Calculated properties

When Ba2Sb (space group I4/mmm) is calculated with vdW-DF2, the energy of formation is -1.00 eV per atom.